DFT results

Q: What does PBEsol on rescaled r²SCAN geometries give for C trapped at a vacancy of B in hafnium diboride (P6/mmm) (carbon with 3 B in its first coordination shell) (remark: not checked against measurements)?
A: The interstitial C–vacancy binding energy without zero-point correction (positive = attractive) is 6.42 eV and the energy released when the vacancy captures an interstitial C atom (positive if exothermic, with r²SCAN zero-point correction) is 6.47 eV.